Computed values

According to r2SCAN, W2OsN (0001) (P63/mmc) has an electron work function of 5.76 eV.

According to r2SCAN, Zr4TiAgIn2 (210) (I4/mcm) has an electron work function of 3.96 eV.

At the r2SCAN level, Pt4Cu3 (0001) (P63/mmc) shows an electron work function of 5.69 eV.

At the r2SCAN level, MoTe (10-10) (P63/m) shows an electron work function of 5.11 eV.

According to r2SCAN, VMo2Si6 (011) (Immm) has an electron work function of 5.02 eV.

At the r²SCAN+rVV10 level, LiVIr2 (100) (Fm-3m) shows an electron work function of 3.54 eV.

According to r²SCAN+rVV10, Ta2S (001) (P4/nmm) has an electron work function of 3.90 eV.

According to r²SCAN+rVV10, the (110) surface of RuBi2 (Pnnm) has an electron work function of 3.95 eV.

According to r2SCAN, TiCoSn (100) (F-43m) has an electron work function of 3.71 eV.

According to r²SCAN+rVV10, NaMoAs2 (0001) (P-6m2) has an electron work function of 2.14 eV.

At the r2SCAN level, Mg2PtGa (311) (Fm-3m) shows an electron work function of 4.05 eV.

At the r²SCAN+rVV10 level, the (0001) surface of K2Sc6Te9 (P-62m) shows an electron work function of 1.08 eV.

At the r²SCAN+rVV10 level, PbSnNb2S4 (0001) (P-3m1) shows an electron work function of 6.08 eV.

At the r2SCAN level, CaTh2Ge2 (100) (P4/mbm) (same facet, different termination) shows an electron work function of 3.18 eV.

At the r2SCAN level, Co3AlSi5 (11-1) (C2/c) (NSP calculation) shows an electron work function of 4.55 eV.

According to r2SCAN, Sm3Sc2Pt3 (11-22) (P63/mcm) has an electron work function of 3.20 eV.